Computed values

crystal  symmetry  system  functional  result
Rb2K2Ag2AsP  P1, triclinic  P1 order with 67% unlike pairs  AM05  theoretical band gap 1.19 eV
Rh3Pt5  I-4m2, tetragonal  -  BEEF-vdW  volume 15.3 Å³/atom
Li14Mn2O9  P-3, trigonal  +2% biaxial strain in the (0001) plane  PBEsol  net magnetic moment 0.40 μB/atom
ZnPt4Ni2Pd2  Imm2  on the lattice of MgPt4Ni2Pd2  r2SCAN  net magnetic moment 0.32 μB/atom
Cu4AgGa  Cmmm, orthorhombic  -  r2SCAN  theoretical band gap 0.00 eV
La2LiAuIn4  Amm2, orthorhombic  -  PET-OMat-S (machine-learned potential)  volume 25.4 Å³/atom
Hf2TiN  Cmmm  -  MS1  density of states within about 0.2 eV of the Fermi level 0.577 states/eV per atom; mean Fermi velocity 3.381 10⁵ m/s
HgZnSSe  R3m, rhombohedral  +3% biaxial strain in the (0001) plane  LDA  energy relative to the unstrained cell 12.49 meV/atom; mean in-plane stress, positive in tension 2.824 GPa
VS3  P-1, triclinic  -  HSE12s  net magnetic moment 0.00 μB/atom
Ti2NiAl3  R-3m  -  MACE-MPA-0 (machine-learned potential)  bulk modulus 130 GPa
CsVAs2O7  C2, monoclinic  +4.5% biaxial strain in the (010) plane  vdW-DF-cx  theoretical band gap 0.21 eV
Ti2V2Si2C  Cm, monoclinic  at 9 GPa  r2SCAN  longest distance from Si to its first shell of neighbours 3.046 Å; change in volume -5.258 %
BaLiSeF  P4/nmm  -  HSE06  theoretical band gap 4.18 eV
Ge3Bi2Te6  R3m  -0.75% uniaxial strain along [11-20]  HSE06  density of states within about 0.4 eV of the Fermi level 0.182 states/eV per atom
TiMnFePt  Pmmm  +1.2% uniaxial strain along [001]  PBEsol  density of states within about 0.2 eV of the Fermi level 0.753 states/eV per atom; mean Fermi velocity 2.695 10⁵ m/s; spin polarisation near the Fermi level -17.47 %; largest spin moment on one atom 3.014 μB; energy relative to the unstrained cell 0.527 meV/atom; uniaxial stress, positive in tension 1.405 GPa
BaYLiTe3  P21/m  -  LDA  mean electron effective mass 0.40 m_e